r²SCAN+rVV10 gives NbCs2I4Cl2 (I4/mmm) a band centre from the valence band top (filled shells, Cl 3p) of -3.82 eV. r²SCAN+rVV10 gives Ge2SeS (Pmc2_1) a band centre from the valence band top (filled shells, S 3p) of -3.47 eV.